Compound, Symmetry, System, Functional, Result
Ca5Sn2As (calcium tin arsenide), I4/mcm, 119Sn Mössbauer parameters, r²SCAN, isomer shift against CaSnO3 or SnO2 (Sn) 1.85 mm/s; quadrupole splitting (Sn) -1.73 mm/s; field gradient Vzz (Sn) 20.3 ×10²¹ V/m²; field gradient's asymmetry (Sn) 0.41
CuScSnSe3, Pnma, 119Sn Mössbauer spectrum, r²SCAN, isomer shift against CaSnO3 or SnO2 (Sn) 3.48 mm/s; quadrupole splitting (Sn) -1.15 mm/s; field gradient Vzz (Sn) 12.3 ×10²¹ V/m²; field gradient's asymmetry (Sn) 0.90
FeSnWO6 (iron tin tungsten oxide), C2/c, 119Sn Mössbauer parameters, r²SCAN, isomer shift against CaSnO3 or SnO2 (Sn) 0.06 mm/s; quadrupole splitting (Sn) -0.13 mm/s; field gradient Vzz (Sn) 1.54 ×10²¹ V/m²; field gradient's asymmetry (Sn) 0.50
BaPb2SnS4 (barium lead tin sulfide), Imma, 119Sn Mössbauer parameters, r²SCAN+rVV10, isomer shift against CaSnO3 or SnO2 (Sn) 3.89 mm/s; quadrupole splitting (Sn) 0.08 mm/s; field gradient Vzz (Sn) -0.99 ×10²¹ V/m²; field gradient's asymmetry (Sn) 0.04
PdSnS4 (palladium tin sulfide), P2/m, 119Sn Mössbauer parameters, r²SCAN+rVV10, isomer shift against CaSnO3 or SnO2 (Sn) 1.20 mm/s; quadrupole splitting (Sn) -0.36 mm/s; field gradient Vzz (Sn) 4.03 ×10²¹ V/m²; field gradient's asymmetry (Sn) 0.63
Ag6Zn6Sn intermetallic, Immm, 119Sn Mössbauer parameters, r²SCAN, isomer shift against CaSnO3 or SnO2 (Sn) 2.81 mm/s; quadrupole splitting (Sn) -1.07 mm/s; field gradient Vzz (Sn) 12.7 ×10²¹ V/m²; field gradient's asymmetry (Sn) 0.27
Ag2Al2SnS6 (silver aluminum tin sulfide), C2/m, 119Sn Mössbauer parameters, r²SCAN, isomer shift against CaSnO3 or SnO2 (Sn) 1.09 mm/s; quadrupole splitting (Sn) 0.43 mm/s; field gradient Vzz (Sn) -5.11 ×10²¹ V/m²; field gradient's asymmetry (Sn) 0.26
AgSnSbSe3, P21/m, 119Sn Mössbauer spectrum, r²SCAN+rVV10, isomer shift against CaSnO3 or SnO2 (Sn) 3.65 mm/s; quadrupole splitting (Sn) -0.67 mm/s; field gradient Vzz (Sn) 8.06 ×10²¹ V/m²; field gradient's asymmetry (Sn) 0.03
Na2MnSn2S6 (sodium manganese tin sulfide), C2/m, 119Sn Mössbauer parameters, r²SCAN, isomer shift against CaSnO3 or SnO2 (Sn) 1.09 mm/s; quadrupole splitting (Sn) -0.26 mm/s; field gradient Vzz (Sn) 3.15 ×10²¹ V/m²; field gradient's asymmetry (Sn) 0.09
SmCuSn intermetallic, P63mc, 119Sn Mössbauer parameters, r²SCAN, isomer shift against CaSnO3 or SnO2 (Sn) 1.72 mm/s; quadrupole splitting (Sn) -0.64 mm/s; field gradient Vzz (Sn) 7.71 ×10²¹ V/m²; field gradient's asymmetry (Sn) 0.00
Rb2SnI6 (rubidium tin iodide), Fm-3m, 119Sn Mössbauer parameters, r²SCAN+rVV10, isomer shift against CaSnO3 or SnO2 (Sn) 1.43 mm/s; quadrupole splitting (Sn) 0.00 mm/s
CuSn4 intermetallic, I4/mmm, 119Sn Mössbauer parameters, r²SCAN, isomer shift against CaSnO3 or SnO2 (Sn) 2.43 mm/s; quadrupole splitting (Sn) -0.26 mm/s; field gradient Vzz (Sn) 2.82 ×10²¹ V/m²; field gradient's asymmetry (Sn) 0.82
Hf3Zr3Sn2 intermetallic, Pmmm, 119Sn Mössbauer parameters, r²SCAN, isomer shift against CaSnO3 or SnO2 (Sn) 1.41 mm/s; quadrupole splitting (Sn) 0.11 mm/s; field gradient Vzz (Sn) -1.17 ×10²¹ V/m²; field gradient's asymmetry (Sn) 0.93
Cs2MgSnS4 (cesium magnesium tin sulfide), I-4, 119Sn Mössbauer parameters, r²SCAN+rVV10, isomer shift against CaSnO3 or SnO2 (Sn) 1.27 mm/s; quadrupole splitting (Sn) -0.46 mm/s; field gradient Vzz (Sn) 5.61 ×10²¹ V/m²; field gradient's asymmetry (Sn) 0.00
SnW3(PO4)6, P1, 119Sn Mössbauer parameters, r²SCAN, isomer shift against CaSnO3 or SnO2 (Sn) -0.34 mm/s; quadrupole splitting (Sn) -0.12 mm/s; field gradient Vzz (Sn) 1.44 ×10²¹ V/m²; field gradient's asymmetry (Sn) 0.07
Ca2RhSnGe (calcium rhodium tin germanide), C2/m, 119Sn Mössbauer parameters, r²SCAN, isomer shift against CaSnO3 or SnO2 (Sn) 1.89 mm/s; quadrupole splitting (Sn) -1.36 mm/s; field gradient Vzz (Sn) 14.6 ×10²¹ V/m²; field gradient's asymmetry (Sn) 0.89
CaLaPd5Sn2 intermetallic, P4/mmm, 119Sn Mössbauer parameters, r²SCAN, isomer shift against CaSnO3 or SnO2 (Sn) 1.69 mm/s; quadrupole splitting (Sn) -0.69 mm/s; field gradient Vzz (Sn) 8.36 ×10²¹ V/m²; field gradient's asymmetry (Sn) 0.00
Mg4Pd5Sn intermetallic, P4/mmm, 119Sn Mössbauer parameters, r²SCAN, isomer shift against CaSnO3 or SnO2 (Sn) 1.75 mm/s; quadrupole splitting (Sn) 0.75 mm/s; field gradient Vzz (Sn) -9.00 ×10²¹ V/m²; field gradient's asymmetry (Sn) 0.00
BaSn3O4 (barium tin oxide), P-62c, 119Sn Mössbauer parameters, r²SCAN, isomer shift against CaSnO3 or SnO2 (Sn) 2.47 mm/s; quadrupole splitting (Sn) 2.31 mm/s; field gradient Vzz (Sn) -27.0 ×10²¹ V/m²; field gradient's asymmetry (Sn) 0.47
Ba2SnGe3, Fmmm, 119Sn Mössbauer spectrum, r²SCAN, isomer shift against CaSnO3 or SnO2 (Sn) 2.32 mm/s; quadrupole splitting (Sn) 1.57 mm/s; field gradient Vzz (Sn) -18.3 ×10²¹ V/m²; field gradient's asymmetry (Sn) 0.43
SrAuZn2Sn intermetallic, Imm2, 119Sn Mössbauer parameters, r²SCAN, isomer shift against CaSnO3 or SnO2 (Sn) 1.93 mm/s; quadrupole splitting (Sn) 0.69 mm/s; field gradient Vzz (Sn) -7.46 ×10²¹ V/m²; field gradient's asymmetry (Sn) 0.89
Mg5Sn2Ge2, Cmce, 119Sn Mössbauer spectrum, r²SCAN, isomer shift against CaSnO3 or SnO2 (Sn) 2.35 mm/s; quadrupole splitting (Sn) 1.64 mm/s; field gradient Vzz (Sn) -19.6 ×10²¹ V/m²; field gradient's asymmetry (Sn) 0.26
Sc2SnO2 (scandium tin oxide), I4/mmm, 119Sn Mössbauer parameters, r²SCAN, isomer shift against CaSnO3 or SnO2 (Sn) 2.26 mm/s; quadrupole splitting (Sn) 2.66 mm/s; field gradient Vzz (Sn) -32.1 ×10²¹ V/m²; field gradient's asymmetry (Sn) 0.00
ScPd8Sn2 intermetallic, Immm, 119Sn Mössbauer parameters, r²SCAN, isomer shift against CaSnO3 or SnO2 (Sn) 1.58 mm/s; quadrupole splitting (Sn) 0.41 mm/s; field gradient Vzz (Sn) 4.30 ×10²¹ V/m²; field gradient's asymmetry (Sn) 0.99